First-principles data

[r2SCAN+rVV10] bcc Li(110)/fluorite-type NiSi₂(110) interface, coincidence cell 4: work of separation = 2.03 J/m², shortest distance across = 2.43 Å, contact potential = -1.54 eV
[r2SCAN+rVV10] tetragonal InGaAs₂(100) [zincblende (110)]/tetragonal GeO₂(110) interface: work of separation = 1.17 J/m², shortest distance across = 1.94 Å, interface dipole = -1.26 eV
[r2SCAN+rVV10] fcc Ni(110)/CaFe2O4-type SrY₂O₄(001) interface (remark: this method failed a lab check: work of separation): work of separation = 1.61 J/m²
[r2SCAN+rVV10] CsCl-type YbIn(100)/hexagonal Ti₂AlC(0001) interface, coincidence cell 2: work of separation = 3.20 J/m², shortest distance across = 2.81 Å, contact potential = -0.778 eV
[r2SCAN+rVV10] R3m InSe(0001) on P312 SrGeTeO6(11-20), fit 2: work of separation = 0.268 J/m², shortest distance across = 2.86 Å, interface dipole = -0.160 eV
[r2SCAN+rVV10] AlB2-type YSi₂(101̄1)/orthorhombic Na₂PtO₂(001) interface (remark: this method failed a lab check: work of separation): work of separation = 0.654 J/m²
[r2SCAN+rVV10] orthorhombic InGaN₂(100) [wurtzite (11-20)]/lorándite TlAsS₂(001) interface: work of separation = 1.06 J/m², shortest distance across = 1.90 Å, interface dipole = -0.0525 eV
[r2SCAN+rVV10] rock-salt NdSb(100)/tetragonal KN₃(112) interface (remark: this method failed a lab check: work of separation): work of separation = 0.579 J/m²
[r2SCAN+rVV10] hexagonal Zr(101̄0)/tetragonal BaTe₂(112) interface (remark: this method failed a lab check: work of separation): work of separation = 2.22 J/m²
[r2SCAN+rVV10] P3121 BaZnO2(0001) on R-3m CuInO2(01-12), fit 2: work of separation = 1.30 J/m², shortest distance across = 1.94 Å, interface dipole = -0.815 eV
[r2SCAN+rVV10] InSe(0001) (P6₃/mmc)/hexagonal CdS(101̄0) interface: work of separation = 0.332 J/m², shortest distance across = 3.04 Å, interface dipole = -0.693 eV
[r2SCAN+rVV10] GaSe(0001) (P6₃/mmc)/cubic Cs₂PtCl₆(111) interface: work of separation = 0.248 J/m², shortest distance across = 3.73 Å, interface dipole = 0.116 eV